First-principles data

[PBE+D3] AgNa₂TlO₂ in #107: ΔE_f = -0.90 eV per atom
[MACE-MPA-0 (machine-learned potential)] NiCo₆Ru in #6: ΔE_f = 0.09 eV per atom
[PET-MAD-S 1.6 (machine-learned potential)] In₃Ag₃Cd₂ in #187: ΔE_f = 0.00 eV per atom
[GGA-PBE] Ta₂AlLaO₈ in #3: ΔE_f = -2.97 eV per atom